Calculated properties

compound, case, theory, remark, isotropic ¹¹⁵In hyperfine coupling a [MHz], axial ¹¹⁵In hyperfine coupling b (A∥ = a + 2b) [MHz]
bixbyite indium oxide, "(Fᵢ + Mg_In) complex, charge -1, spin 1/2, on the In site with 6 O at a mean 2.18 Å, about C1 symmetry, nucleus: In with 6 O at 2.12 to 2.25 Å, 3.52 Å from the atom with the most spin", DD-PBE0 on HSE06 geometries, "a lower, rearranged state exists; the isotropic part lacks core polarization", -14.2, 0.42